First-principles data

HSE06+MBD-FI (on r2SCAN+rVV10's structures) predicts that H4N2TeZn (P2_1, monoclinic) (scheme: MBD-FI, parts: layers) has an exfoliation energy at the HSE06+MBD-FI level of 21.9 meV Å⁻².
HSE06+MBD-FI (on r2SCAN+U+rVV10's structures) gives Ge2I6Mn (P-31m, trigonal) (scheme: MBD-FI, parts: layers) an exfoliation energy at the HSE06+MBD-FI level of 9.27 meV Å⁻².
HSE06+MBD-FI (on r2SCAN+rVV10's structures, with its gain from restacking) gives Se2Ta3Te4 (C2/m, monoclinic) (scheme: MBD-FI, parts: layers) an exfoliation energy at the HSE06+MBD-FI level of 25.75 meV Å⁻².
HSE06+MBD-FI (on r2SCAN+rVV10's structures) predicts that AlAsSe3 (Cmc2_1, orthorhombic) (scheme: MBD-FI, parts: layers) has an exfoliation energy at the HSE06+MBD-FI level of 12.3 meV Å⁻².
HSE06+MBD-FI (on r2SCAN+rVV10's structures) gives InSbSe (Pm) (scheme: MBD-FI, parts: layers) an exfoliation energy at the HSE06+MBD-FI level of 13.3 meV Å⁻².
HSE06+MBD-FI (on r2SCAN+rVV10's structures) gives B2O6Pb3 (C2/m, monoclinic) (scheme: MBD-FI, parts: layers) an exfoliation energy at the HSE06+MBD-FI level of 18.3 meV Å⁻².
HSE06+MBD-FI (on r2SCAN+rVV10's structures) predicts that F8Sb2Zn (C2/m, monoclinic) (scheme: MBD-FI, parts: layers) has an exfoliation energy at the HSE06+MBD-FI level of 16.5 meV Å⁻².